DFT (r2SCAN) run on CdZnSi2As4 (I-4, #82) finished: atomic volume = 23 Å³/atom
DFT (r2SCAN) run on stannite CuZn2InS4 (I-42m) finished: atomic volume = 20 Å³/atom
DFT (r2SCAN) run on HoTi2Ga4 (I4/mmm, #139), NSP calculation finished: atomic volume = 17 Å³/atom
DFT (r2SCAN) run on V4GaC2 (P6_3/mmc, #194) finished: atomic volume = 11 Å³/atom
DFT (r2SCAN) run on SrPd3P2 (C2/m) finished: atomic volume = 17 Å³/atom
DFT (r2SCAN) run on MgGa2GeN4 (I-42m, #121) finished: atomic volume = 12 Å³/atom
DFT (r2SCAN) run on Ba8Mn8O21 (Pm, #6) finished: atomic volume = 14 Å³/atom
DFT (r2SCAN) run on YMn2Ge2 (I4/mmm) finished: atomic volume = 18 Å³/atom